formula; space group; method; formation enthalpy [eV/atom]
InRhO₃ perovskite; -; revTPSS; -1.1
Mg4 O5 V1; C2/m; r²SCAN+U; -2.9
Co3 Mn5 O9; P2₁; r²SCAN+U; -1.6
Mg1 Nb2 O4; P-3m1; r²SCAN+rVV10; -2.6